{"compound": "the gas-phase dissociative electron attachment e⁻ + TiH(NHMe)3 → Ti(NHMe)3⁻ + H", "method": "r2SCAN-D4//ωB97X-D3(BJ)", "remark": "not checked against measurements; a ground state's spin is unsure", "thermochemical onset at 0 K [eV]": 2.95}
{"compound": "monoclinic HfO₂", "system": "C in an interstitial position, charge +3, spin 1/2, about C1 symmetry, nucleus: O with 1 C at 1.36 Å and 3 Hf at 2.19 to 2.33 Å, 1.36 Å from the atom with the most spin", "method": "r2SCAN on HSE06 geometries", "remark": "this charge is never the stable one", "¹⁷O quadrupole coupling constant [MHz]": -7.62, "N↑ − N↓ in the atom's Voronoi cell [electrons]": 0.096}
{"compound": "CH₃* → CH₂* + H* step on the Al-terminated γ-TiAl(110) slab", "method": "r2SCAN+rVV10//rev-vdW-DF2", "remark": "not checked against measurements; the slab's lower magnetic state isn't used", "ΔrE for separately adsorbed species [eV]": -0.76}
{"compound": "dissociation step cyclo[C(CH₂CH₃)(SiH₂)CHCHCHCH]_ads → CpEt_ads + SiH₂_ads on the CoSi₂(111) slab terminated by Si", "method": "optB88-vdW//rev-vdW-DF2", "remark": "not checked against measurements", "ΔrE for separately adsorbed species [eV]": -0.39}